{"formula": "PtBi2", "sg": "I4/mmm", "case": "(100) surface, 10.2 Å film", "xc": "WC", "work function [eV]": 4.4}
{"formula": "WC-type molybdenum mononitride", "sg": "P-6m2, hexagonal", "case": "(11-20) surface, d_slab = 10.0 Å", "measured": "MoN (phase not stated): work function = 5.33 eV (capacitor top electrode material)", "xc": "PBEsol", "work function [eV]": 4.4}
{"formula": "CuO (copper monoxide)", "sg": "P42/mmc, tetragonal", "case": "(101) surface, d_slab = 5.1 Å", "measured": "CuO (C2/c): work function = 5.34 eV (photoemission)", "xc": "PBE", "work function [eV]": 5.6}
{"formula": "CoMn", "sg": "Pm-3m, cubic", "case": "(110) surface, d_slab = 4.0 Å", "xc": "PBEsol", "work function [eV]": 4.8}
{"formula": "TiCd", "sg": "P4/nmm, tetragonal", "case": "(100) surface, d_slab = 10.0 Å", "xc": "PBE", "work function [eV]": 3.2}
{"formula": "Ag3Au", "case": "thin film exposing the (111) face, thickness of about 7 Å, with substitution of the outermost Ag by Mg", "xc": "PBEsol", "work function [eV]": 4.1}
{"formula": "Li2RhGa", "sg": "F-43m", "case": "(110) surface, 6.3 Å film", "xc": "PBE", "work function [eV]": 3.7}
{"formula": "Ti2HfCN2", "sg": "Imm2, orthorhombic", "case": "(010) surface, d_slab = 6.5 Å", "xc": "RPBE", "work function [eV]": 2.7}
{"formula": "TaNbN2", "sg": "Imm2", "case": "(100) surface, 7.3 Å film", "xc": "WC", "work function [eV]": 3.9}
{"formula": "NbVC", "sg": "P3m1, trigonal", "case": "(11-20) surface, d_slab = 6.0 Å", "xc": "r²SCAN", "work function [eV]": 3.3}
{"formula": "Nb2CN", "sg": "P-3m1, trigonal", "case": "(11-20) surface, d_slab = 10.5 Å", "xc": "PBEsol", "work function [eV]": 4.1}
{"formula": "CoNiSi4", "sg": "I41/amd, tetragonal", "case": "(110) surface, d_slab = 7.6 Å", "xc": "LDA", "work function [eV]": 5.2}
{"formula": "Ti2AlN", "sg": "P63/mmc", "case": "(11-20) surface, 4.5 Å film", "xc": "LDA", "work function [eV]": 3.8}
{"formula": "HfZrTaSe6", "case": "neutral Se vacancy (VSe) (next to 2 Hf and 1 Ta) in a sheet, 27 atoms/cell", "xc": "PBE", "work function [eV]": 4.9}
{"formula": "NbW2S6", "sg": "Cm, monoclinic", "case": "ultrathin sheet, 1L", "xc": "rev-vdW-DF2", "work function [eV]": 6.0}
{"formula": "CaBi2", "sg": "Cmcm, orthorhombic", "case": "(001) surface, d_slab = 6.8 Å", "xc": "optB88-vdW", "work function [eV]": 3.8}
{"formula": "Pt", "case": "(111) film, about 12 Å thick, with Al for the outermost Pt", "xc": "PBE", "work function [eV]": 4.6}
{"formula": "Sn2S2TeSe", "case": "sheet", "xc": "PBE", "remark": "doubtful", "work function [eV]": 4.8}
{"formula": "NiFe", "sg": "R-3m, rhombohedral", "case": "(10-10) surface, d_slab = 5.7 Å", "xc": "PBEsol", "work function [eV]": 4.7}
{"formula": "CuAuSn", "sg": "I4/mmm", "case": "(001) surface, 6.4 Å film", "xc": "r²SCAN", "work function [eV]": 4.5}
{"formula": "Ti2NbCN2", "sg": "Imm2, orthorhombic", "case": "(010) surface, d_slab = 6.4 Å", "xc": "PBEsol", "work function [eV]": 3.2}
{"formula": "NbH (niobium monohydride)", "sg": "I4/mmm, tetragonal", "case": "(001) surface, d_slab = 5.9 Å", "xc": "PBE", "work function [eV]": 3.8}
{"formula": "ZrTiSnSe6", "case": "neutral Se vacancy (VSe) (next to 1 Sn and 2 Zr) in a sheet, 27 atoms/cell", "xc": "LDA", "work function [eV]": 5.5}
{"formula": "Hf2ZrTi2N5", "sg": "I4/mmm, tetragonal", "case": "(110) surface, d_slab = 8.8 Å", "xc": "PBEsol", "work function [eV]": 2.3}